Computed values

We ran PBEsol ΔSCF on r2SCAN+rVV10 geometries on an F atom (bonded to Ta, and to Hf of the surface; F-Ta 2.11 Å, F-surface Hf 2.18 Å) of intact adsorbed TaF5 on HfO$_{2}$ (amorphous, 6.7 surface OH per nm²) (adsorbed at an areal density of 0.84/nm²) (remark: not checked against measurements; one small patch, and a learned potential made the glass) and found that its core-level F 1s binding-energy shift (relative to F bonded to Ta in gaseous TaF5, a mean over 5 such atoms) is -3.35 eV.
We ran HSE06 on r2SCAN+rVV10 geometries on wurtzite-type AlN with yttrium substituted on 8.33% of the cation sites (biaxially strained (+1%) (0001) film, single Al$_{44}$Y$_{4}$N$_{48}$ SQS, coherent polarization reversal through the layered hexagonal phase) and found that its theoretical band gap (at the transition state) is 3.8 eV.
When an O atom (bonded to 3 In and 1 Ga; 3.00 Å from the defect) at an O vacancy (charge +2; the missing O was bonded to 4 In; nearest metals In at 2.5 Å, In at 2.6 Å, In at 2.7 Å, In at 2.8 Å and Ga at 2.9 Å) in amorphous In-Ga oxide (In:Ga = 3:1) is calculated with r²SCAN (remark: not checked against measurements; a learned potential made the glass; without the cell's charged background, about 0.2 eV higher per unit of positive charge; with the core hole its sign may differ), the initial-state O 1s binding-energy shift (relative to its element's mean in the defect-free film) is 0.12 eV and the initial-state O 1s binding-energy shift (relative to the same atom without the defect) is 0.33 eV.
We ran rev-vdW-DF2 on the reaction Al(CH$_{3}$)$_{3}$Br* → Al(CH$_{3}$)$_{2}$Br* + CH$_{3}$* on Al-terminated D0₂₃-ZrAl$_{3}$(110) (remark: further bonds break past the saddle) and found that its Al-C distance in the transition state (breaking bond) is 3.37 Å, its magnitude of the transition state's imaginary frequency (rigid slab) is 68 cm-1, its net Bader charge on the adsorbate in the transition state is -0.78 e and its zero-point correction to the forward barrier is 0.01 eV.
When the aqueous cleavage of the Si-P bond of SiH2(OH)-PH2 (a cluster model of phosphorus-doped silicon) by HF with H3O⁺ (3 further explicit waters, etchant at 1 mol/L, its parts already together, associative path) is calculated with ωB97M-V/C-PCM//B3LYP-D4 (remark: this method missed its lab check; the change with temperature is unreliable), the log10 of the Eyring rate per bond in s⁻¹ (80 °C, 1 mol/L of preassociated etchant) is 3.1.
We ran rev-vdW-DF2//r2SCAN+rVV10 on a neutral Al atom on In's site in clean InAs (111)B substrate with the (2×2) surface structure (1.92 nm² surface cell) (remark: r2SCAN+rVV10 missed its lab check) and found that its segregation energy from the sixth atomic layer to the second atomic layer (negative if favourable) is -0.04 eV and its segregation energy from the sixth atomic layer to the fourth atomic layer (negative if favourable) is 0.08 eV.
When substitutional Sr on the Ga site (Sr$_\text{Ga}$) in ordered Ga$_{0.125}$Al$_{0.875}$N (No. 8) (alloy with ordered site occupancies) is calculated with r²SCAN, the Bader charge of the Sr atom (defect charge -1) is 1.38 e.
When a C interstitial (C$_\text{i}$) in tantalum(III) nitride (No. 189) (another low site, C takes a site of N and pushes that atom out, C next to 5 Ta, host N displaced off the lattice sites, 0.02 Å from the nearest ideal N site, displaced host atom 3.7 Å away) is calculated with r²SCAN (remark: not checked against measurements; the lowest interstitial has a host atom off its site, which may take a high barrier to reach), the relative energy (above r2SCAN's most stable site, which has C next to 5 Ta, host N displaced off the lattice sites; without zero-point energy) is 0.04 eV.
When the elementary step *CH$_{3}$NC(CH$_{3}$)N → *CH$_{3}$CNCH$_{3}$ + *N over Sc/Si-terminated ScSi(010) (lattice parameters ordered c < a < b) is calculated with optB88-vdW//rev-vdW-DF2 (remark: not checked against measurements), the reaction energy (each species adsorbed separately) is 0.50 eV.
When an ordered alloy with Os substituting for 1 of 16 Ru atoms in elemental ruthenium (No. 194) (electrically neutral P-6m2 cell of Ru$_{15}$Os, tensile test along [0001], fully relaxed apart from the imposed strain) is calculated with GGA-PBEsol (remark: not checked against measurements; earlier instabilities weren't tested; the pure host has one before its peak), the ideal tensile strength (first peak of the true stress) is 47.0 GPa and the engineering tensile strain at the peak stress is 10.6 %.
When a struck Te lattice atom in diantimony tritelluride (tetradymite structure, 6 bonded Sb neighbours, 140-atom simulation cell, 0 K, lattice from r2SCAN+rVV10, PKA velocity along [-0.35 1 -0.65 0.03], misaligned 36° from the nearest bond direction, straight-line closest approach 0.9 Å to the Te atom 4.2 Å downstream) is calculated with r2SCAN molecular dynamics (remark: not checked against measurements), the threshold displacement energy (for any lasting damage) is 10.4 eV.
We ran transition-state theory on HSE06-D3(BJ)//r2SCAN+rVV10 with a CCSD(T) cluster correction on the reaction O-GeCl3* + NH3 → O-GeCl2(NH2)* + HCl (co-reactant's ligand exchange; following O-H* + GeCl4 → O-GeCl3* + HCl; the grafted Ge is bonded to one O of the surface) on OH-terminated α-cristobalite SiO$_{2}$(101) with 4.9 OH nm⁻² as single silanols (1.63 nm² supercell) (remark: r2SCAN+rVV10 missed its lab check on barriers; the products lie above the transition state) and found that its log10 of the rate of crossing the barrier in s⁻¹ (from the gas at 1 Torr, per free site, 100 °C) is 0.8, its log10 of the rate of crossing the barrier in s⁻¹ (from the gas at 1 Torr, per free site, 200 °C) is 0.9, its log10 of the rate of crossing the barrier in s⁻¹ (from the gas at 1 Torr, per free site, 300 °C) is 0.9, its log10 of the rate of crossing the barrier in s⁻¹ (from the gas at 1 Torr, per free site, 400 °C) is 0.9, its log10 of the rate constant of crossing the barrier in s⁻¹ (from the adsorbed state, 100 °C) is 3.8 and its log10 of the rate constant of crossing the barrier in s⁻¹ (from the adsorbed state, 200 °C) is 5.6.
We ran PBEsol ΔSCF on r2SCAN+rVV10 geometries on an Al atom (bonded to 3 Cl, and to F of the surface) of intact adsorbed AlCl3 on Si(100)-(2×1), with one F on each dimer atom (coverage 0.85 per nm²) (remark: not checked against measurements; at best metastable, as a reacted form is lower) and found that its core-level Al 2p3/2 binding-energy shift (relative to Al bonded to 3 Cl in gaseous AlCl3) is -1.33 eV.
We ran transition-state theory with Eckart tunneling on PBE0-D3(BJ)//ωB97X-D3(BJ) on the gas-phase proton-transfer reaction SiCl4 + (CH3)2NNH2 → SiCl3NHN(CH3)2 + HCl (remark: the same calculation in ωB97M-V missed its lab check on rates) and found that its log10 of the rate constant in cm³ molecule⁻¹ s⁻¹ (100 °C, high-pressure limit) is -23.8, its log10 of the rate constant in cm³ molecule⁻¹ s⁻¹ (200 °C, high-pressure limit) is -22.0, its log10 of the rate constant in cm³ molecule⁻¹ s⁻¹ (300 °C, high-pressure limit) is -20.8 and its log10 of the rate constant in cm³ molecule⁻¹ s⁻¹ (400 °C, high-pressure limit) is -19.9.
When gaseous Si(NCO)3 (name: tris(isocyanato)silicon) is calculated with binary-encounter-Bethe (BEB) theory on G0W0 levels//ωB97X-D3(BJ) (remark: this method missed its lab check), the peak total electron-impact ionization cross section is 16.0 Å².
When a Ge DB backed by three Ge atoms near the Ge(001)/HfO$_{2}$ interface (0.6 Å into the Ge from interface 1, the upper (001) face of Ge against HfO2, total charge +1, reaction: Ge-H → bare Ge + H in a nearby bond) is calculated with r²SCAN (remark: one path at one site in one model; a route with other bond changes is lower; an end point may not be fully relaxed; more than one step, with one saddle converged; not checked against measurements), the energy of the transition state relative to the neutral passivated site alone and a hole at the valence edge of Ge is 2.15 eV.
When In diffusion along the Σ11 (113)[1-10] symmetric tilt grain boundary in fcc Rh is calculated with RPBE (remark: the same calculation in r2SCAN missed its lab check), the energy of the substitutional In above the most stable state of In there is 0.00 eV and the energy of the pair of substitutional In and a vacancy on Rh sites above the most stable state of In there is 0.88 eV.
When an ordered monolayer of the carboxylic acid C12H24O3 (R-COOH → RCOO* + ½ H2, R = 11-hydroxyundecyl) on bare RuAl(110) surface (surface density 3.19 molecules per nm², 2 in each cell) is calculated with BEEF-vdW on rev-vdW-DF2 geometries (remark: not checked against measurements; r2SCAN+rVV10's magnetism here may be an artefact), the reaction energy per molecule (from the uncoated surface and the gas, negative if favourable) is -1.71 eV and the work function of the uncoated surface is 4.91 eV.
When gaseous InMe2(tBu) (name: (tert-butyl)dimethylindium) is calculated with binary-encounter-Bethe (BEB) theory on G0W0 levels//ωB97X-D3(BJ) (remark: not checked against measurements), the electron energy at the peak of the ionization cross section is 72 eV.
When breakdown of CH$_{2}$OH already adsorbed on iridium (100) into CH$_{2}$* and OH* is calculated with optB88-vdW//rev-vdW-DF2 (remark: not checked against measurements), the reaction energy (each species adsorbed separately) is -0.60 eV.
When SiH$_{3}$N(CH$_{3}$)$_{2}$ on CH$_{3}$-covered, Si-terminated NbSi$_{2}$(10-12) (CH$_{3}$ coverage 7.8 nm⁻²) (surface cell area 1.53 nm²) is calculated with RPBE//rev-vdW-DF2 (remark: the same calculation in rev-vdW-DF2 missed its lab check on clean surfaces; the surface itself rearranges; an adsorbed state may be short-lived; it may split as it lands; may include a further rebuilding of the surface; it binds differently on the clean surface), the change in adsorption energy from the clean surface (positive if weaker) is 0.64 eV.
When an O atom (bonded to 3 In and 1 Ga; to 3 In without the defect; 3.01 Å from the defect) at interstitial H (charge -1; as H on metal; nearest metals Zn at 1.6 Å, In at 1.9 Å, In at 3.1 Å, In at 3.3 Å and Zn at 3.5 Å) in amorphous InGaZnO_x (In/Ga/Zn molar ratio 2/1/3) is calculated with r²SCAN (remark: such values missed their lab check; a learned potential made the glass; usually not the lowest form at this charge), the quadrupole coupling C_Q of ¹⁷O is -1.89 MHz and the field-gradient asymmetry η is 0.18.
We ran RPBE on r2SCAN+rVV10 geometries on a shorted capacitor of polar (Pca21) Hf0.5Zr0.5O2 (001) between W(110) electrodes (8 cation planes thick, ordered alloy, bcc W strained to fit the film, abrupt single-domain model, polarization counted from cubic fluorite, with 1/2 O removed and 1/2 N added for each outermost cation at its top interface, polarized away from the top interface) (remark: not checked against measurements) and found that its out-of-plane electric field in the film (negative if it opposes the polarization) is 2.4 MV/cm.
When interstitial H near the interface of Al2O3 on Al0.25Ga0.75N(0001) (5.0 Å into the Al0.25Ga0.75N from interface 2, the N face, (000-1), of Al0.25Ga0.75N against Al2O3, bonded to 1 N at charge +1, bonded to 1 Al + 2 Ga at charge -1) is calculated with HSE (remark: one site in one model), the net spin moment (charge state +1) is 0.00 μB, the length of the H atom's shortest bond, to N (charge state +1) is 1.007 Å and the intrinsic atomic orbital (IAO) charge of the H atom (charge state +1) is 0.24 e.